Simulation summary

r2SCANh, of the electrons alone, at long wavelengths predicts that Ag2BeGeSe4 [I-4] has a birefringence δ of 0.043 and a RI of 2.689.
r2SCAN gives a (001)-oriented Mn2FeGe3 surface [Cmmm, No. 65] a specific surface energy of 1.41 J/m^2.
HSE06, on the structure from r2SCAN predicts that KCrO3F [P1, No. 1] has a HSE06 electronic dielectric constant of 2.46.
HSE06 predicts that Hg3SeS2 [Cc, No. 9] has a phonon mean free path at 50% cumulative lattice thermal conductivity at 300 K (BTE, HSE06) of 8.1 nm and a four-phonon scattering fraction for heat-carrying phonons at 300 K (BTE, HSE06) of 46.1 %.